Calculated properties

Task: estimate the r2SCAN result for NbAsS in #71.
Answer: energy of formation -0.82 eV per atom